{"formula": "the reaction Ni(CH2CHCH2)* → Ni(CH2CHCH)* + H* on Ni/Si-terminated NiSi(010) (axes b < a < c)", "xc": "harmonic transition-state theory on RPBE//rev-vdW-DF2", "log10(kf/s⁻¹) at 200 °C": 4.2, "log10(kf/s⁻¹) at 300 °C": 5.7, "log10(kf/s⁻¹) at 400 °C": 6.7, "base-10 logarithm of the per-site reverse rate constant in s⁻¹ at 300 °C and unit coverages": 7.0}
{"formula": "the reaction AlHF2* → AlF2* + H* on Al-terminated Ni2Al3(10-11)", "xc": "r2SCAN+rVV10//rev-vdW-DF2", "remark": "the same calculation in rev-vdW-DF2 missed its lab check", "intrinsic activation energy of the surface step, from the adsorbed reactant [eV]": 0.58, "apparent activation energy relative to the gas-phase reactant [eV]": -2.02}
{"formula": "MgO (magnesium oxide)", "case": "Rh_Mg center, net magnetization 1 μB (q = 0), 2 μB (q = -1)", "xc": "HISS", "ΔQ in the one-dimensional configuration coordinate diagram (0/-1) [amu^½ Å]": 1.60, "largest atom displacement on changing charge state, 0/-1 [Å]": 0.16}
{"formula": "Ge(100)(2×1) with two H atoms per dimer (one on each Ge)", "case": "etch step (*Ge)2(*GeH)Ge(NH2) + HF(g) → (*Ge)2GeF(NH2) + *GeH2 (HF breaking the Ge-Ge dimer bond), 1.28 nm² slab model", "xc": "transition-state theory on rev-vdW-DF2//r2SCAN+rVV10", "remark": "r2SCAN+rVV10 missed its lab check on barriers; a higher saddle may lie on the way", "log₁₀[r(1 Torr, 250 °C)/s⁻¹] for reaction from the gas phase (r per free site)": -3.1, "log₁₀[r(1 Torr, 600 °C)/s⁻¹] for reaction from the gas phase (r per free site)": -0.4, "log base 10 of the per-second reaction rate constant of the adsorbed species at 25 °C": -9.6, "log base 10 of the per-second reaction rate constant of the adsorbed species at 250 °C": 0.3, "log base 10 of the per-second reaction rate constant of the adsorbed species at 600 °C": 5.6}
{"formula": "Mo (molybdenum)", "sg": "Im-3m", "case": "lanthanum diffusion via vacancies, replacing molybdenum, with a molybdenum-site vacancy as its partner", "xc": "RPBE on r2SCAN geometries", "remark": "not checked against measurements", "activation energy for migration in three dimensions [eV]": 2.20, "E_saddle,max (solute hops) − E_min (solute–vacancy pair) [eV]": 2.20, "impurity–vacancy binding energy (positive if attractive) [eV]": 1.40}
{"formula": "CH3I* → CH3* + I* on η2-CuAl(001) (Al/Cu-terminated, axis convention b < c < a)", "xc": "harmonic transition-state theory on optB88-vdW//rev-vdW-DF2", "remark": "the same calculation in rev-vdW-DF2 missed its lab check on barriers", "log10(kf/s⁻¹) at 200 °C": 8.0, "log10(kf/s⁻¹) at 300 °C": 8.7, "log10(kf/s⁻¹) at 400 °C": 9.2, "base-10 logarithm of the per-site reverse rate constant in s⁻¹ at 300 °C and unit coverages": -9.3, "log10 of the reactive sticking probability at 300 °C": -0.8}
{"formula": "the reaction Rh(C2H4)2(acac)* → Rh(C2H4)2* + acac* on Rh(211) precovered with 7.3 CO per nm²", "case": "1.78 nm² cell, acac: acetylacetonate", "xc": "rev-vdW-DF2", "remark": "this method missed its lab check on clean surfaces' barriers; the barrier may be far too high, as the path may not begin at the reactant's lowest pose; a lower path may have been missed", "intrinsic activation energy of the surface step, from the adsorbed reactant [eV]": 0.73, "apparent activation energy relative to the gas-phase reactant [eV]": -0.87}
{"formula": "the reaction AlH2Cl* → AlHCl* + H* on Al-terminated D023-ZrAl3(110)", "xc": "harmonic transition-state theory on optB88-vdW//rev-vdW-DF2", "remark": "the same calculation in rev-vdW-DF2 missed its lab check on barriers", "log10(kf/s⁻¹) at 200 °C": 9.9, "log10(kf/s⁻¹) at 300 °C": 10.5, "log10(kf/s⁻¹) at 400 °C": 11.0, "base-10 logarithm of the per-site reverse rate constant in s⁻¹ at 300 °C and unit coverages": 11.9, "log10 of the reactive sticking probability at 300 °C": 0.0}
{"formula": "β-silicon nitride", "case": "Rh_i center, charge -2, spin 1/2, about C3h symmetry, nucleus: N with 3 Si at 1.73 to 1.78 Å and 1 Rh at 2.55 Å, 2.55 Å from the atom with the most spin, mean of 3 alike", "xc": "HSE06", "remark": "this charge is never the stable one", "smallest-magnitude principal value of the ¹⁴N hyperfine tensor [MHz]": 13.4, "intermediate-magnitude principal value of the ¹⁴N hyperfine tensor [MHz]": 13.6, "¹⁴N HFC tensor principal value of greatest magnitude [MHz]": 21.6, "core polarisation term of the ¹⁴N isotropic HFCC [MHz]": -2.52}
{"formula": "ReO3(OH)(H2O) + C2H2O4 = ReO3(C2HO4)(H2O)2 (aqueous)", "case": "ligand, in any protonation state: oxalate", "xc": "r2SCAN-D4/SMD//B3LYP-D4 with no outer waters", "remark": "not checked against measurements, and ωB97M-V/SMD's mean absolute error on binding constants is 9.3 log units", "decimal logarithm of the equilibrium constant K at 25 °C": -2.3}
{"formula": "the gas-phase insertion Ta(CH3)3Cl2 + SiF2 → Ta(SiClF2)(CH3)3Cl", "xc": "collision-limit rate theory on ωB97M-V//ωB97X-D3(BJ)", "remark": "this method missed its lab check on rates; no saddle was found, and the real rate may be far lower; may be far slower at low pressure", "log10 of an upper limit on the reaction probability per collision at 300 °C in the high-pressure limit": -0.1, "log10 of an upper limit on the reaction probability per collision at 400 °C in the high-pressure limit": -0.4}
{"formula": "(111) face of bare platinum", "case": "ordered monolayer of the phosphonic acid C6H2F5O3P (R-PO(OH)2 → RPO3H* + ½ H2, R = pentafluorophenyl), 4.28 molecules/nm², 2 per cell", "xc": "rev-vdW-DF2", "remark": "this kind of calculation missed its lab check", "monolayer thickness (top atom of the uncoated surface to top atom of the molecules, excluding H) [Å]": 8.5}
{"formula": "gaseous InH2(OiPr)", "case": "name: dihydrido(isopropoxo)indium", "xc": "binary-encounter-Bethe (BEB) theory on G0W0 levels//ωB97X-D3(BJ)", "remark": "this method missed its lab check", "peak total electron-impact ionisation cross-section [Å²]": 16.0}
{"formula": "an extra Ni atom in amorphous Y2O3", "case": "mean over cells' lowest sites", "xc": "PBEsol on r2SCAN geometries", "remark": "not checked against measurements; a learned potential made the glass", "donor level (0/+1) above Ev [eV]": 1.93}
{"formula": "amorphous oxide of In and Ga in the atomic ratio 2:1", "case": "Ga atom (neighbours O at 1.82, 1.85, 2.09 and 2.10 Å; H at 1.55 Å; nearest metal In at 3.20 Å; 1.55 Å from the defect) at an O vacancy holding one H (charge -1; as H on metal; the missing O was bonded to 1 In and 2 Ga; nearest metals Ga at 1.7 Å, Ga at 1.9 Å, In at 1.9 Å, In at 3.2 Å and In at 3.3 Å)", "xc": "HSE06 ΔSCF on r2SCAN geometries", "remark": "not checked against measurements; a learned potential made the glass; it may ionize in a larger cell; metals trap two of the electrons, and in HSE06 such forms are almost never as stable as charge +1; without the cell's charged background, about 0.2 eV higher per unit of positive charge", "Ga 2p XPS binding energy shift vs. the mean over Ga atoms in the defect-free film [eV]": -0.45}
{"formula": "amorphous oxide of In and Zn in the atomic ratio 1:3", "case": "O atom (bonded to 3 Zn; to 4 Zn without the defect; 2.90 Å from the defect) at an O vacancy with one H 3.4 Å away (charge -1; as H on metal; the missing O was bonded to 4 Zn; the metals nearest to the vacant site are In at 1.8 Å, Zn at 1.9 Å, Zn at 1.9 Å, Zn at 2.7 Å and Zn at 3.1 Å)", "xc": "r2SCAN", "remark": "such values missed their lab check; a learned potential made the glass; it may ionize in a larger cell; metals trap two of the electrons, and in HSE06 such forms are almost never as stable as charge +1", "C_Q (e²qQ/h) of ¹⁷O [MHz]": 4.27, "electric-field-gradient (EFG) asymmetry η": 0.41}
{"formula": "amorphous In-Zn oxide (In:Zn = 2:1)", "case": "In atom (bonded to 5 O; 3.69 Å from the defect) at an O vacancy holding one H (charge +1; as H on metal; the missing O was bonded to 3 In and 1 Zn; nearest metals In at 2.3 Å, In at 2.4 Å, In at 2.4 Å, Zn at 2.7 Å and In at 2.9 Å)", "xc": "HSE06 on r2SCAN geometries", "remark": "such values missed their lab check, which had only other elements; a learned potential made the glass; the structure isn't a minimum in HSE06; includes a lasting rearrangement of the glass; the sign means little, as η is near 1", "QCC C_Q for In-115 [MHz]": 174}
{"formula": "Mg/Si co-substituted wurtzite Al0.67Sc0.33N with cation-site fractions of 4.17% Mg and 4.17% Si", "case": "σ = 0, Al28Sc16Si2Mg2N48 SQS (one configuration), lowest path found for P reversal of 48 f.u., no constraint on the path", "xc": "HSE06 on r2SCAN+rVV10 geometries", "computed bandgap energy (at the transition state) [eV]": 3.9}
{"formula": "AuAl2 (purple plague)", "sg": "Fm-3m", "case": "hafnium diffusion via vacancies, replacing aluminum, with an aluminum-site vacancy as its partner", "xc": "RPBE on r2SCAN geometries", "remark": "not checked against measurements", "impurity–vacancy binding energy (positive if attractive) [eV]": 0.08}
{"formula": "HfN (hafnium nitride)", "sg": "Fm-3m", "case": "gallium diffusion via vacancies, replacing hafnium, with a hafnium-site vacancy as its partner", "xc": "PBEsol on r2SCAN geometries", "remark": "the same calculation in r2SCAN missed its lab check", "activation energy of diffusion at a fixed vacancy concentration [eV]": 3.49}
{"formula": "amorphous Ga-Zn oxide (Ga:Zn = 5:1)", "case": "O atom (bonded to 1 Ga and 2 Zn; 3.55 Å from the defect) at an O vacancy (charge 0; the missing O was bonded to 3 Ga; nearest metals Ga at 1.5 Å, Ga at 1.6 Å, Ga at 2.3 Å, Ga at 3.4 Å and Ga at 3.4 Å)", "xc": "LAK on r2SCAN geometries", "remark": "such values missed their lab check; a learned potential made the glass", "C_Q (e²qQ/h) of ¹⁷O [MHz]": 4.77}
{"formula": "wurtzite ZnO with Ca on 25% of the cation sites", "case": "(0001) film at -2% biaxial strain, one quasi-random Zn36Ca12O48 cell, uniform polarization reversal through the layered hexagonal structure", "xc": "LDA", "remark": "the same calculation in r2SCAN+rVV10 missed its lab check; real films switch at far lower fields", "intrinsic coercive field from max. dE/dP along the path, forward switching [MV/cm]": 53.7, "intrinsic coercive field from the maximum slope of the switching path, backward [MV/cm]": 50.9}
{"formula": "reaction Co(CO)4* → Co(CO)3* + CO* on the Co/Si termination of CoSi(100) precovered by CO at 3.4 per nm²", "case": "lateral cell area: 1.17 nm²", "xc": "harmonic transition-state theory on RPBE//rev-vdW-DF2", "remark": "only an estimate, as no saddle converged; may be too fast, as any rise to the separated fragments isn't counted", "log10 of the reactive sticking coefficient at 300 °C, neglecting site blocking by the layer": -0.5}
{"formula": "normal-density amorphous SiO2 generated by bond switching", "case": "one HF molecule, site of lowest insertion energy in one supercell, nearest atom of the unperturbed glass 2.6 Å from its center, tightest contact H–O 1.66 Å", "xc": "r2SCAN+rVV10", "remark": "not checked against measurements; the glass is a bond-switching model", "solution energy (relative to the free gas, negative if bound) [eV]": -0.63, "zero-point energy (ZPE) contribution to the energy of solution [eV]": 0.07}